## non-polar orthorhombic (Pbcn) Hf0.5Zr0.5O2 with Ba on 6.25% of the cation sites and Nb on 12.5% of the cation sites, stress-free, one quasi-random Hf13Zr13Nb4Ba2O64 cell
HSE06 on r²SCAN+rVV10 geometries results
remark: not checked against measurements
energy referenced to the polar Pca21 structure: -46.6 meV per formula unit

## the gas-phase oxidative addition RhCl(CO)2 + GeH4 → RhH(GeH3)Cl(CO)2
ωB97X-D3(BJ) results
relative entropy ΔS of the singlet TS in step 2 of 2 at 298 K and 1 bar (separated reactants as zero): -154.1 J/(mol K)
ZPE correction to the TS enthalpy relative to the isolated reactants (singlet surface, step 2 of 2): 6.3 kJ/mol